Q: What does HSE06 give for the (010) surface of In3Ga2PAs4 (space group Cm) (8.3 Å film)?
A: The γ_surf is 0.57 J m-2.

Task: estimate the HSE12 result for the (100) surface of Co4MnNi4 (space group #139) (film thickness 11.1 Å) (remark: doubtful).
Answer: vacuum work function 3.84 eV